{"formula": "rock-salt PbTe", "case": "Sb_Te, 1 out of 16", "xc": "DFT (PBE)", "calculated width of the largest electronic gap close to EF [eV]": 0.503, "calculated highest occupied to lowest unoccupied eigenvalue gap [eV]": 0.000, "experimental value": "undoped PbTe (Fm-3m): band gap = 0.3 eV (approximate)"}
{"formula": "ζ-Fe2N-type W2C", "case": "neutral V_C, 24-site supercell", "xc": "DFT (PBE)", "average outward movement of the atoms coordinating the defect site [angstrom]": -0.056, "maximum host-atom displacement [angstrom]": 0.063}
{"formula": "Zn3Ge", "sg": "I4/mmm", "case": "(100) surface, 4.0 Å slab", "xc": "PET-OMat-S (machine-learned potential)", "γ_surf [J m-2]": 0.6}
{"formula": "Hf2Zr2C3N", "sg": "R-3m", "case": "neutral V_C (next to 3 Hf and 3 Zr), 32 atoms per supercell, pure elements as reference", "xc": "AM05", "remark": "doubtful: it includes the strain energy of another functional's geometry", "formation energy [eV]": 1.9}
{"formula": "rock-salt ScSb", "sg": "Fm-3m", "case": "(001) surface, 11.5 Å slab", "xc": "DFT-LDA", "γ_surf [J m-2]": 0.7}
{"formula": "Cs2PbCdBr6", "sg": "P4/mmm", "xc": "r2SCAN meta-GGA", "unit cell dimension a [angstrom]": 5.791, "cell length c [angstrom]": 11.35, "ρ_calc [g/cm^3]": 4.646, "average distance from each atom to its closest neighbor [angstrom]": 3.036, "average distance between Br and its 2 nearest neighbours [angstrom]": 2.876}
{"formula": "diamond cubic Si", "sg": "Fd-3m", "case": "neutral Si_i, 54-site supercell", "xc": "HSE03", "remark": "doubtful: the step to a band edge, which was taken from another method's bands, may not hold here", "calculated width of the largest electronic gap close to EF [eV]": 0.816, "calculated highest occupied to lowest unoccupied eigenvalue gap [eV]": 0.000, "experimental value": "undoped Si (cubic, Fd-3m): band gap = 1.11 eV"}
{"formula": "TiNiSi4", "sg": "R-3m", "xc": "PET-OMat-S (machine-learned potential)", "volume [Å^3/atom]": 15}